Computed values

At the RPBE ΔSCF on r²SCAN+rVV10 geometries level, a surface Ti atom (bonded to 5 N, and to Si of the adsorbate; level with the adsorbate-free surface's top heavy atom) beside the adsorbed product of the step Si2H6 → SiH3* + SiH3* on clean TiN(100) (at a coverage of 0.86/nm²) (remark: its lab check passed, but had no case like this; its calibration, in a metal, may not carry over; the product may have lower forms) shows an EB(Ti 2p3/2) (EF = 0, calibrated to one experimental line) of 454.67 eV.
At the r²SCAN ΔSCF on r²SCAN+rVV10 geometries level, a surface Ti atom (bonded to 5 O, and to Cl of the adsorbate; 0.7 Å below the adsorbate-free surface's top heavy atom) beside intact adsorbed AlMe2Cl on bare anatase TiO2(101) (coverage 0.86 per nm²) (remark: its lab check passed, but had no case like this; its calibration, in a metal, may not carry over; less sure, as electrons probably drifted into a level that the hole pulls down; less sure for a transition metal in a compound) shows a Ti 2p3/2 binding energy (referenced to the vacuum level of the adsorbate-free surface, calibrated to one measured line) of 463.34 eV.
According to r²SCAN ΔSCF on r²SCAN+rVV10 geometries, a surface Ti atom (bonded to 8 Si, and to N of the adsorbate; 0.2 Å above the adsorbate-free surface's top heavy atom; one of 2 alike) beside intact adsorbed ZrCp(NMe2)3 on clean C54 TiSi2(001) surface (at a coverage of 0.64/nm²) (remark: its lab check passed, but had no case like this; the thin slab distorts; the surface is metastable, as it has a lower form; its calibration, in a metal, may not carry over; at best metastable, as a reacted form is lower) has an EB(Ti 2p3/2) (EF = 0, calibrated to one experimental line) of 454.14 eV.